DFT results

Cu5Si2S7 (space group P1), Ag substituting for Cu (site 3 of 3), 1 in 10 by r2SCAN => substitution energy 0.59 eV
phenacite-type trigermanium tetranitride, Cu_Ge center, 1-in-18 replacement by r2SCAN => net spin moment of the cell 3 μB, largest spin moment on one atom 0.857 μB
rhombohedral MnIr₂Al₄ (space group R-3m, rhombohedral), (0001) slab, thickness t = 13.4 Å by MVS => density of states within about 0.2 eV of the Fermi level 0.366 states/eV per atom, spin polarisation near the Fermi level -48.01 %, largest spin moment on one atom 3.606 μB
orthorhombic Ni₁₃Au₃ (space group Amm2, orthorhombic), Pt_Au center (next to 2 Au and 10 Ni), 1-in-6 replacement by SevenNet-l3i5 (machine-learned potential) => substitution energy -0.55 eV